First-principles data

crystal, functional, remark, result
gas-phase reaction SiEt(NMe2)3 → SiH(NMe2)3 + C2H4, ωB97M-V//PBE0-D3(BJ), not checked against measurements, one-step activation enthalpy at 298 K 361.8 kJ/mol; single-step Gibbs free energy barrier at 298 K and 1 bar 370 kJ/mol; single-step Gibbs free energy barrier at 500 K and 1 bar 376 kJ/mol; single-step Gibbs free energy barrier at 700 K and 1 bar 381 kJ/mol
the gas-phase reaction In(NMe2)3 + H2O → In(NMe2)2(OH) + HNMe2, ωB97M(2)//PBE0-D3(BJ), not checked against measurements; the saddle lies below the separated products; the reactants first form a complex; the barrier from the reactants' complex may be much higher, "Δ‡H (one step, 298 K, from separated reactants) -44.1 kJ/mol"